Computed values

formula; space group; system; functional; remark; result
GeIF3; Cmc21; at 3 GPa; HSE06+D3; doubtful; hole mass (harmonic mean over directions) 1.511 m_e
AgSe; I4/m; -; DFT (PBEsol); -; density of states within about 0.2 eV of the Fermi level 0.318 states/eV per atom
SrCaTeO₅; Cm; -; DFT (r2SCAN); without LO-TO splitting; top optical phonon 754 cm⁻¹
RhPd; I41/amd; +3% uniaxial strain along [001]; PBEsol+DMFT; -; calculated band gap 0.00 eV
Au₂SnTe₃; Cmc2₁; -; DFT (PBEsol); -; volume 31.8 Å³ per atom
Ir₂CoAl₄; P4/mmm; -; DFT (r2SCAN); -; calculated band gap 0.00 eV
CuSbF₆; P3m1; -; SevenNet-0 (machine-learned potential); -; energy relative to the R-3 order 27.53 meV/atom
CsUTiTe₅; Pmma; +0.8% biaxial strain in the (001) plane; DFT (PBEsol); doubtful; energy relative to the unstrained cell 0.813 meV/atom